Computed values

According to GGA-PBEsol, Sr4ZnCdO6 in C2/m has a density of 5.625 g/cm³, a mean distance to the nearest neighbour of 2.188 Å, a lattice constant a of 5.318 Å, a lattice constant b of 13.22 Å, a lattice constant c of 5.314 Å and a β of the conventional cell of 99.29 °. According to r²SCAN, Y4Ag4SeS3Te4 in Cm has a density of 5.844 g/cm³, a mean distance to the nearest neighbour of 2.772 Å, a lattice constant a of 23.62 Å, a lattice constant b of 4.534 Å, a lattice constant c of 7.864 Å and a β of the conventional cell of 96.34 °. According to r²SCAN, SiBi3O7 in C2221 has a density of 8.773 g/cm³, a mean distance to the nearest neighbour of 2.022 Å, a lattice constant a of 7.622 Å, a lattice constant b of 10.38 Å, a lattice constant c of 7.338 Å and a mean distance from Si to its 6 nearest neighbours of 1.846 Å. According to r²SCAN, Hf5ZrB3N2 in P1 has a density of 11.11 g/cm³, a mean distance to the nearest neighbour of 2.289 Å, a lattice constant a of 5.726 Å, a lattice constant b of 5.763 Å, a lattice constant c of 5.787 Å and a mean distance from Zr to its 5 nearest neighbours of 2.362 Å. Experiment gives TiGe2 (TiSi2 type, Fddd) a density of 6.69 g/cm³ (X-ray). At the r²SCAN level, TiGe2 in P6222 shows a density of 6.773 g/cm³, a mean distance to the nearest neighbour of 2.669 Å, a lattice constant a of 4.916 Å, a lattice constant c of 6.788 Å and a mean distance from Ge to its 10 nearest neighbours of 2.771 Å. According to HSE, Zr2NbVO8F2 in Cm has a density of 4.145 g/cm³, a mean distance to the nearest neighbour of 1.842 Å, a lattice constant a of 9.169 Å, a lattice constant b of 6.825 Å, a lattice constant c of 6.679 Å and a β of the conventional cell of 109.3 °. At the HSE level, Cs2Rb2K4Pd3PtTe8 in P1 shows a density of 4.985 g/cm³, a mean distance to the nearest neighbour of 3.053 Å, a lattice constant a of 9.051 Å, a lattice constant b of 9.078 Å, a lattice constant c of 9.121 Å and a mean distance from Pt to its 4 nearest neighbours of 2.653 Å. At the r²SCAN level, CuAgIn4Sb2Se4 in C222 shows a density of 5.652 g/cm³, a mean distance to the nearest neighbour of 2.592 Å, a lattice constant a of 6.233 Å, a lattice constant b of 17.98 Å, a lattice constant c of 6.239 Å and a mean distance from Cu to its 4 nearest neighbours of 2.435 Å.